DFT results

Task: estimate the DFT (r2SCAN) result for Zr3Rh4Ge2Si2 (space group Immm).
Answer: electrons per atom (filled shells, Zr 4d) 3.0, band centre from the Fermi level (filled shells, Zr 4d) -2.59 eV, electrons per atom (filled shells, Rh 4d) 8.3, band centre from the Fermi level (filled shells, Rh 4d) -3.12 eV, electrons per atom (filled shells, Ge 4s) 1.3 and band centre from the Fermi level (filled shells, Ge 4s) -9.37 eV

Q: What does DFT (r2SCAN) give for V8Cr2Ir (space group C2/m)?
A: The electrons per atom (filled shells, V 3d) is 4.0, the band centre from the Fermi level (filled shells, V 3d) is -1.59 eV, the electrons per atom (filled shells, Cr 3d) is 5.3, the band centre from the Fermi level (filled shells, Cr 3d) is -1.59 eV, the electrons per atom (filled shells, Ir 5d) is 7.8 and the band centre from the Fermi level (filled shells, Ir 5d) is -4.09 eV.

Q: What does DFT (r2SCAN) give for Y2Ru2Zn2C (space group C2/m)?
A: The electrons per atom (filled shells, Y 4d) is 2.2, the band centre from the Fermi level (filled shells, Y 4d) is -2.34 eV, the electrons per atom (filled shells, Ru 4d) is 7.4, the band centre from the Fermi level (filled shells, Ru 4d) is -2.75 eV, the electrons per atom (filled shells, Zn 3d) is 9.9 and the band centre from the Fermi level (filled shells, Zn 3d) is -7.28 eV.

Q: What does r²SCAN+rVV10 give for Rb2AgBr2Cl2 (space group Pmm2)?
A: The electrons per atom (filled shells, Rb 4p) is 6.0, the band centre from the valence band top (filled shells, Rb 4p) is -9.58 eV, the electrons per atom (filled shells, Ag 4d) is 9.6, the band centre from the valence band top (filled shells, Ag 4d) is -3.72 eV, the electrons per atom (filled shells, Br 4p) is 5.5 and the band centre from the valence band top (filled shells, Br 4p) is -1.76 eV.

Task: estimate the r²SCAN+rVV10 result for Na2AgBiBr6 (space group R3).
Answer: electrons per atom (filled shells, Ag 4d) 9.9, band centre from the valence band top (filled shells, Ag 4d) -2.12 eV, electrons per atom (filled shells, Bi 6s) 2.0, band centre from the valence band top (filled shells, Bi 6s) -9.89 eV, electrons per atom (filled shells, Bi 6p) 2.0 and electrons per atom (filled shells, Br 4p) 5.5

Q: What does r²SCAN+rVV10 give for La4InSb2 (space group I-42d)?
A: The electrons per atom (filled shells, La 5d) is 2.1, the band centre from the Fermi level (filled shells, La 5d) is -1.91 eV, the electrons per atom (filled shells, La 4f) is 0.1, the band centre from the Fermi level (filled shells, La 4f) is -1.47 eV, the electrons per atom (filled shells, In 5s) is 1.2 and the band centre from the Fermi level (filled shells, In 5s) is -5.25 eV.

Q: What does DFT (r2SCAN) give for Ni2Au2In (space group P4/mbm)?
A: The electrons per atom (filled shells, Ni 3d) is 9.0, the band centre from the Fermi level (filled shells, Ni 3d) is -1.33 eV, the electrons per atom (filled shells, Au 5d) is 9.7, the band centre from the Fermi level (filled shells, Au 5d) is -4.53 eV, the electrons per atom (filled shells, In 5s) is 1.3 and the band centre from the Fermi level (filled shells, In 5s) is -6.08 eV.

Task: estimate the DFT (r2SCAN) result for La3Rh2AgIn3 (space group P-62m).
Answer: electrons per atom (filled shells, La 5d) 2.1, band centre from the Fermi level (filled shells, La 5d) -2.15 eV, electrons per atom (filled shells, La 4f) 0.2, band centre from the Fermi level (filled shells, La 4f) -1.47 eV, electrons per atom (filled shells, Rh 4d) 8.4 and band centre from the Fermi level (filled shells, Rh 4d) -2.08 eV

Task: estimate the DFT (r2SCAN) result for Rh5Zn2GaB2 (space group P4/mbm).
Answer: electrons per atom (filled shells, Ga 4p) 2.2, band centre from the Fermi level (filled shells, Ga 4p) -4.03 eV, electrons per atom (filled shells, B 2p) 2.4 and band centre from the Fermi level (filled shells, B 2p) -4.93 eV

Q: What does r²SCAN+U give for ZnGa2VO6 (space group C2/c)?
A: The electrons per atom (filled shells, Zn 3d) is 9.9, the band centre from the valence band top (filled shells, Zn 3d) is -5.48 eV, the electrons per atom (filled shells, Ga 4s) is 0.5, the band centre from the valence band top (filled shells, Ga 4s) is -7.04 eV, the electrons per atom (filled shells, Ga 4p) is 0.7 and the band centre from the valence band top (filled shells, Ga 4p) is -4.91 eV.

Q: What does DFT (r2SCAN) give for Pr3Au6Sn5 (space group Pmmn)?
A: The electrons per atom (filled shells, Sn 5p) is 2.9 and the band centre from the Fermi level (filled shells, Sn 5p) is -3.18 eV.

Task: estimate the r²SCAN+rVV10 result for Rb2PtI4 (space group I4/mmm).
Answer: electrons per atom (filled shells, Rb 4p) 6.0, band centre from the valence band top (filled shells, Rb 4p) -10.20 eV, electrons per atom (filled shells, Pt 5d) 9.0, band centre from the valence band top (filled shells, Pt 5d) -1.65 eV, electrons per atom (filled shells, I 5p) 5.4 and band centre from the valence band top (filled shells, I 5p) -1.79 eV